Computed values

Q: What does DFT-PBE give for AlCo6InN2 in P4/mmm?
A: The density of electronic states g(E) within roughly 0.2 eV on either side of the Fermi level is 0.686 states/eV per atom, the spin polarization ratio near the Fermi energy is -21.43 % and the largest atomic spin magnetic moment is 0.812 μ_B.

Q: What does rev-vdW-DF2 give for VPbS2 in P63/mmc (-3% biaxial strain in the (11-20) plane) (remark: doubtful)?
A: The density of electronic states g(E) within roughly 0.2 eV on either side of the Fermi level is 0.317 states/eV per atom.

Q: What does SCAN give for trigonal Pb3Si2Sn3 in #156?
A: The density of electronic states g(E) within roughly 0.2 eV on either side of the Fermi level is 0.189 states/eV per atom.

Task: estimate the DFT-PBE result for hexagonal Ni2In in P63/mmc (remark: doubtful: the average over energy may be far from the value at the Fermi level itself, and can even change the other way).
Answer: density of electronic states g(E) within roughly 0.2 eV on either side of the Fermi level 0.615 states/eV per atom